Calculated properties

## otherwise H-saturated 2×1 Si₀.₅Ge₀.₅(001) surface, band of the antisymmetric deformation of GeH3 bonded to Si (4 modes per cell) at the reacting site after the step Ge2H6(g) → GeH3* + GeH3* (at the two atoms of one dimer (bare Si and bare Si)), 2.5 nm² surface cell
DFT-PBEsol results
remark: not checked against measurements; the product may have lower forms
IR band intensity per simulation cell (electric field along the surface normal): 2.1 km/mol

## excess W atom in non-crystalline LaAlO₃, defect charge +6, energetically preferred site of each cell, arithmetic mean over cells
DFT-r2SCAN results
remark: a learned potential made the glass
W Bader charge: 3.09 e
total spin moment of the cell: 0.0 Bohr magnetons

## amorphous InZnO_x (In/Zn = 1/1), Zn atom (bonded to 4 O at 1.98 to 2.08 Å), quenched, defect-free, sample ID 5
HSE06 on r²SCAN geometries results
remark: such values missed their lab check; a learned potential made the glass; the sign means little, as η is near 1
⁶⁷Zn quadrupole coupling constant (C_Q): -16.1 MHz

## EI channel yielding rearranged [N(Si(CH3)3)2]⁺ and neutral HfCl₃ from gas-phase HfCl₃(N(Si(CH3)3)2), with 2 electrons outgoing, hmds: bis(trimethylsilyl)amido
ωB97M-V//ωB97X-D3(BJ) results
remark: not checked against measurements
minimum energy thermochemically required for the reaction at 0 K: 10.62 eV

## amorphous In-Ga-Zn-O (In:Ga:Zn = 2:3:1), O atom (neighbours Ga at 1.78 Å (which has 4 O), In at 2.05 Å (5 O), In at 2.18 Å (6 O)), quenched, defect-free, sample ID 5
HSE06 ΔSCF on r²SCAN geometries results
remark: not checked against measurements; a learned potential made the glass
O 1s core-level binding energy shift relative to the O average in the defect-free film: -0.13 eV

## the aqueous cleavage of the In-N bond of In(NH2)2(NH3)-NHIn(NH2)2(NH3) (a cluster model of InN) by HCl, 3 further explicit waters, etchant at 1 mol/L, its parts already together, a path on which the metal first binds the new group
LC-ωPBE-D3(BJ)/SMD//B3LYP-D4 results
remark: this method missed its lab check; the change with temperature is unreliable; the metal has fewer neighbors than in many solids, so may react far more easily than its film; the metal may hold too few waters; ωB97M-V's barriers on metals are below measured ones; forms with a further bridge, which can be much lower, were left out
log10 of the per-bond transition state theory rate in s⁻¹ at 80 °C with 1 M preformed etchant complex: 2.4

## α-cristobalite SiO2(101) with 4.9 single silanols per nm², reaction O-H* + SnMe4 → O-SnMe3* + CH4 (first ligand exchange), 1.63 nm² cell
HSE06-D3(BJ)//r²SCAN+rVV10 with a ωB97M-V cluster correction results
remark: not checked against measurements
energy change on reactant adsorption (adsorbed minus separated): -0.55 eV
net energy change from isolated reactants to isolated products: -1.34 eV
ΔE (separated reactants → adsorbed products, before desorption): -1.49 eV
desorption energy of the gas-phase product: 0.15 eV

## AlH3(N(CH3)3) adsorbed on Al-terminated Al3Ti(110) precovered with 3.6 CH3CH(CH3)O per nm², supercell area of 1.4 nm²
optB88-vdW//rev-vdW-DF2 results
remark: the same calculation in rev-vdW-DF2 missed its lab check on clean surfaces; the layer rearranges into a higher form than its reference, and a lower one may exist
adsorption energy ΔE_ads (exothermic negative): -0.80 eV
change in adsorption energy relative to the clean surface (positive = weaker binding): 0.59 eV